* triclinic Ti2WTa3C6 (space group P-1), neutral Ti vacancy (V_Ti), 24-atom cell, chemical potentials of the pure elements: HSE (remark: doubtful: it includes the strain energy of another functional's geometry) E_form 6.17 eV
* ScAgTe2 (space group P2/m), neutral Te vacancy (site 2 of 2), 32-atom cell, from the pure elements: r²SCAN E_form 2.19 eV
* tetragonal AlCu2Sc3 (space group P4/mmm), neutral Al on the Sc site (Al_Sc) (8-fold site), 24-atom cell, chemical potentials of the pure elements: r²SCAN E_form 0.16 eV
* monoclinic TiTa5C5Si (space group Cm), neutral native C interstitial (C_i), 36-atom cell, chemical potentials of the pure elements: r²SCAN E_form 1.74 eV
* tetragonal AgNi3La2Si4 (space group P-4m2), neutral Ni vacancy (V_Ni) (4-fold site), 30-atom cell, chemical potentials of the pure elements: GGA-PBEsol E_form 1.40 eV
* Mg4RhAu2Ag (space group R-3m), neutral Rh-on-Mg antisite (next to 3 Ag, 4 Au, 6 Mg and 1 Rh), 32-atom cell, from the pure elements: SevenNet-l3i5 (machine-learned potential) E_form 1.09 eV
* tetragonal YAsTe (space group P4/nmm), neutral As vacancy (V_As), 48-atom cell, chemical potentials of the pure elements: r²SCAN E_form 1.00 eV
* monoclinic MoW3S7Se (space group Pm), neutral native W interstitial (W_i), 24-atom cell, chemical potentials of the pure elements: optB88-vdW (remark: doubtful: it includes the strain energy of another functional's geometry) E_form 3.93 eV
* Ag9BS6 (space group P1), neutral S vacancy (site 6 of 6), 32-atom cell, from the pure elements: MS0 (remark: doubtful: it includes the strain energy of another functional's geometry) E_form 0.57 eV
* orthorhombic Ta2O5 (space group Cmmm), neutral Au interstitial defect (Au_i), 28-atom cell, chemical potentials of the pure elements: PET-OMAD-S (machine-learned potential) E_form 2.81 eV
* rhombohedral La2Ca3 (space group R-3m), neutral Ca vacancy (V_Ca) (next to 9 Ca and 3 La), 35-atom supercell, Ca-rich conditions: GGA-PBEsol E_form 1.17 eV
* LaAgOSe (space group P4/nmm), neutral Se vacancy, 32-atom cell, from the pure elements: r²SCAN E_form 2.42 eV